DFT results

Compound & Space group & System & Method & Remark & Result \\
\hline
fcc Pt & - & Pt vacancy migration, path: a nearest-neighbour hop & RPBE & - & E$_{m}$ 1.14 eV \\
BN & No. 216 & diffusion of the $\mathrm{P_{N}}$-$\mathrm{v_{N}}$ complex, path: the lowest for long-range travel, charge +1 & DFT-PBEsol & not checked against measurements & E$_{m}$ 6.91 eV; migration volume ΔV$_{m}$ = ∂E$_{m}$/∂P 3.5 Å^3; strain derivative of the migration barrier for biaxial strain in the (001) plane (tensile positive), minimum over orientations -360 meV/%; biaxial strain sensitivity of the activation energy for migration, (001) plane, tension positive, signed maximum over orientations 236 meV/%; minimum strain derivative of the migration barrier over orientations, uniaxial stress along [110] (tensile strain positive) -242 meV/%; (∂E$_{m}$/∂ε)_max over orientations, uniaxial stress along [110], tension positive 150 meV/% \\